First-principles data

With r2SCAN meta-GGA, we obtain for hexagonal B2 Mn3 Y1 (P6/mmm, hexagonal) a volume of 12 Å³/atom.